Computed values

Compound, Symmetry, Method, Result
NbFr2F6, "C2/m, No. 12", r2SCAN, energy above the convex hull 0.0 meV per atom; ρ_calc 5.91 g/cm^3; E_form (SOC) -3.239 eV per atom
PdAg2SrF6, "P2_1/c, No. 14", r2SCAN, energy above the convex hull 58 meV per atom; energy of cohesion 3.81 eV per atom; ρ_calc 5.64 g/cm^3